DFT results

orthorhombic Zr₆IrCu₅ (Cmmm) was studied in DFT (r2SCAN), where its field gradient Vzz (Ir) equals 1.94 ×10²¹ V/m², its field gradient's asymmetry (Ir) equals 0.00, its quadrupole coupling size (Ir) equals 38.4 MHz and its highest NQR line (Ir) equals 19.2 MHz. Within DFT (r2SCAN), tetragonal BaSr₂CaZn (P4/mmm) is found to have a field gradient Vzz (Ba) of 0.70 ×10²¹ V/m², a field gradient's asymmetry (Ba) of 0.00, a quadrupole coupling size (Ba) of 4.02 MHz, a highest NQR line (Ba) of 2.01 MHz and a field gradient's asymmetry (Sr) of 0.02. Within DFT (r2SCAN), hexagonal LaIr₃Ga₂ (P6/mmm) is found to have a field gradient Vzz (Ir) of -16.0 ×10²¹ V/m² and a field gradient's asymmetry (Ir) of 0.87. CaPt2ZnAl (I-4m2) was studied in DFT (r2SCAN), where its field gradient Vzz (Pt) equals -22.3 ×10²¹ V/m² and its field gradient's asymmetry (Pt) equals 0.05. monoclinic Ca₈ZnAl₂ (C2/m) was studied in DFT (r2SCAN), where its field gradient Vzz (Zn) equals -0.31 ×10²¹ V/m², its field gradient's asymmetry (Zn) equals 0.77, its quadrupole coupling size (Zn) equals 0.915 MHz, its highest NQR line (Zn) equals 0.252 MHz, its field gradient Vzz (Al) equals -1.29 ×10²¹ V/m² and its field gradient's asymmetry (Al) equals 0.80. Within DFT (r2SCAN), tetragonal ZrPtGa₅ (P4/mmm) is found to have a field gradient Vzz (Pt) of 3.51 ×10²¹ V/m² and a field gradient's asymmetry (Pt) of 0.00. Within DFT (r2SCAN), La2PtCu5 (Cmcm) is found to have a field gradient Vzz (Pt) of 28.3 ×10²¹ V/m² and a field gradient's asymmetry (Pt) of 0.34. Within DFT (r2SCAN), hexagonal ScIrAs (P-62m) is found to have a field gradient Vzz (Ir) of -6.49 ×10²¹ V/m² and a field gradient's asymmetry (Ir) of 0.43. tetragonal Zr₄PdPt (P4/mcc) was studied in DFT (r2SCAN), where its field gradient Vzz (Pt) equals -11.6 ×10²¹ V/m² and its field gradient's asymmetry (Pt) equals 0.00. tetragonal LaMnAuGe₂ (I-4m2) was studied in DFT (r2SCAN), where its field gradient Vzz (Au) equals 0.23 ×10²¹ V/m², its field gradient's asymmetry (Au) equals 0.00, its quadrupole coupling size (Au) equals 3.10 MHz and its highest NQR line (Au) equals 1.55 MHz. Within DFT (r2SCAN), SrMg3Pd (Pm-3m) is found to have a field gradient Vzz (Sr) of 0.00 ×10²¹ V/m², a field gradient Vzz (Mg) of -3.17 ×10²¹ V/m², a field gradient's asymmetry (Mg) of 0.00, a quadrupole coupling size (Mg) of 15.3 MHz, a highest NQR line (Mg) of 4.58 MHz and a field gradient Vzz (Pd) of 0.00 ×10²¹ V/m². rhombohedral LiOsF₆ (R-3) was studied in DFT (r2SCAN), where its field gradient Vzz (Os) equals -0.94 ×10²¹ V/m² and its field gradient's asymmetry (Os) equals 0.06. monoclinic TlNiAu₂O₆ (C2/c) was studied in r2SCAN+U, where its field gradient Vzz (Au) equals 11.6 ×10²¹ V/m², its field gradient's asymmetry (Au) equals 0.20, its quadrupole coupling size (Au) equals 153 MHz and its highest NQR line (Au) equals 76.9 MHz. Within DFT (r2SCAN), tetragonal Ni₈Ir (I4/mmm) is found to have a field gradient Vzz (Ir) of -0.67 ×10²¹ V/m², a field gradient's asymmetry (Ir) of 0.00, a quadrupole coupling size (Ir) of 13.1 MHz and a highest NQR line (Ir) of 6.57 MHz. monoclinic KAgHgBr₅ (C2/c) was studied in r2SCAN+rVV10, where its field gradient Vzz (Ag) equals -5.36 ×10²¹ V/m². Within DFT (r2SCAN), orthorhombic Sc₄AuGeC (Cmcm) is found to have a field gradient Vzz (Au) of 48.1 ×10²¹ V/m², a field gradient's asymmetry (Au) of 0.14, a quadrupole coupling size (Au) of 636 MHz and a highest NQR line (Au) of 319 MHz. Within DFT (r2SCAN), orthorhombic CoAuSnSe₃ (Cmcm) is found to have a field gradient Vzz (Au) of -32.5 ×10²¹ V/m² and a field gradient's asymmetry (Au) of 0.07. monoclinic Bi₂IrO₆ (Pc) was studied in DFT (r2SCAN), where its field gradient Vzz (Ir) equals -30.8 ×10²¹ V/m², its field gradient's asymmetry (Ir) equals 0.21, its quadrupole coupling size (Ir) equals 607 MHz and its highest NQR line (Ir) equals 306 MHz. Rh2AuZn3 (Cmmm) was studied in DFT (r2SCAN), where its field gradient Vzz (Au) equals 24.0 ×10²¹ V/m², its field gradient's asymmetry (Au) equals 0.27, its quadrupole coupling size (Au) equals 318 MHz and its highest NQR line (Au) equals 161 MHz. orthorhombic BaHgSiSe₄ (Ama2) was studied in r2SCAN+rVV10, where its field gradient Vzz (Hg) equals -23.2 ×10²¹ V/m² and its field gradient's asymmetry (Hg) equals 0.45. Within DFT (r2SCAN), Y4IrInGe4 (C2/m) is found to have a field gradient Vzz (Ir) of 13.9 ×10²¹ V/m², a field gradient's asymmetry (Ir) of 0.83, a quadrupole coupling size (Ir) of 274 MHz and a highest NQR line (Ir) of 152 MHz. triclinic AuAsTe (P-1) was studied in r2SCAN+rVV10, where its field gradient Vzz (Au) equals 29.2 ×10²¹ V/m², its field gradient's asymmetry (Au) equals 0.69, its quadrupole coupling size (Au) equals 387 MHz and its highest NQR line (Au) equals 208 MHz. Within r2SCAN+rVV10, NiAu3Bi8 (R-3) is found to have a field gradient Vzz (Au) of -2.84 ×10²¹ V/m² and a field gradient's asymmetry (Au) of 0.46. Within DFT (r2SCAN), monoclinic Pd₄AuBi₂ (C2/m) is found to have a field gradient Vzz (Au) of 10.0 ×10²¹ V/m², a field gradient's asymmetry (Au) of 0.92, a quadrupole coupling size (Au) of 132 MHz and a highest NQR line (Au) of 74.9 MHz. Within DFT (r2SCAN), monoclinic MnPtAu₆ (C2/m) is found to have a field gradient Vzz (Pt) of -2.10 ×10²¹ V/m² and a field gradient's asymmetry (Pt) of 0.49. Within r2SCAN+rVV10, HgSbAs (P3m1) is found to have a field gradient Vzz (Hg) of -8.85 ×10²¹ V/m², a field gradient's asymmetry (Hg) of 0.00, a quadrupole coupling size (Hg) of 82.8 MHz and a highest NQR line (Hg) of 41.4 MHz. Within DFT (r2SCAN), trigonal AcHfIrO₆ (P312) is found to have a field gradient Vzz (Hf) of 11.8 ×10²¹ V/m², a quadrupole coupling size (Hf) of 962 MHz and a highest NQR line (Hf) of 198 MHz. Within DFT (r2SCAN), Co2PtSb6 (P-31m) is found to have a field gradient Vzz (Pt) of -4.96 ×10²¹ V/m² and a field gradient's asymmetry (Pt) of 0.00. tetragonal LaIr₃P (I4mm) was studied in DFT (r2SCAN), where its field gradient Vzz (La) equals 2.06 ×10²¹ V/m², its quadrupole coupling size (La) equals 10.3 MHz and its highest NQR line (La) equals 2.20 MHz. Within DFT (r2SCAN), monoclinic Fe₃Ga₂ (C2/m) is found to have a field gradient Vzz (Ga) of 4.52 ×10²¹ V/m², a field gradient's asymmetry (Ga) of 0.17, a quadrupole coupling size (Ga) of 18.7 MHz and a highest NQR line (Ga) of 9.39 MHz. tetragonal La₂PtZn₃Ga₄ (P-4m2) was studied in DFT (r2SCAN), where its field gradient Vzz (Pt) equals -8.55 ×10²¹ V/m² and its field gradient's asymmetry (Pt) equals 0.00. Within DFT (r2SCAN), orthorhombic La₄IrSi₃ (Pmm2) is found to have a field gradient Vzz (Ir) of 20.7 ×10²¹ V/m², a field gradient's asymmetry (Ir) of 0.04, a quadrupole coupling size (Ir) of 409 MHz and a highest NQR line (Ir) of 204 MHz.